Simulation summary

CoNiSi4 (R-3m), neutral Si-on-Ni antisite, 24-atom cell | WC | average DOS within approximately ±0.4 eV of the Fermi level: 0.265 states/eV per atom
VSSe, 2D slab | rSCAN | average DOS within approximately ±0.4 eV of the Fermi level: 0.459 states/eV per atom | DOS spin polarization near EF: 65.48 % | largest on-site spin moment: 1.162 μB
iridium dioxide (Pa-3) | DFT (PBEsol) | average DOS within approximately ±0.4 eV of the Fermi level: 0.610 states/eV per atom
Ta5B6 (Cmmm), N substituting for B (site 3 of 3), 16.7% N | DFT (PBEsol) | average DOS within approximately ±0.4 eV of the Fermi level: 0.266 states/eV per atom
MoW2NbSe8 (P-6m2) | DFT (r2SCAN) | average DOS within approximately ±0.4 eV of the Fermi level: 0.222 states/eV per atom
SnCuO2, 2D slab | DFT (PBEsol) | average DOS within approximately ±0.4 eV of the Fermi level: 0.444 states/eV per atom | DOS spin polarization near EF: 0.36 % | largest on-site spin moment: 0.193 μB
Au3Be4Cd (R3), Zn_{Be} center (13-fold site), 6.25% Zn-doped | DFT (PBE) | average DOS within approximately ±0.4 eV of the Fermi level: 0.211 states/eV per atom
Ti4TeS3 (P-6m2), neutral C interstitial, 32-atom cell | DFT (PBE) | average DOS within approximately ±0.4 eV of the Fermi level: 0.752 states/eV per atom
Si2CGe (P3m1), V_{Ge}⁰ center (site 2 of 3), simulation box of 36 atoms | AM05 | average DOS within approximately ±0.4 eV of the Fermi level: 0.213 states/eV per atom
PdAu2Cu5 (P4/mmm), Hg substituting for Au (next to 12 Cu), 12.5% Hg | DFT (r2SCAN) | average DOS within approximately ±0.4 eV of the Fermi level: 0.264 states/eV per atom
V2W2MoC3N2 (Cm), S substituting for C (next to 2 Mo, 1 V and 3 W), 16.7% S | DFT (r2SCAN) | average DOS within approximately ±0.4 eV of the Fermi level: 0.226 states/eV per atom
WIrO5 (Pm) | DFT (r2SCAN) | average DOS within approximately ±0.4 eV of the Fermi level: 0.246 states/eV per atom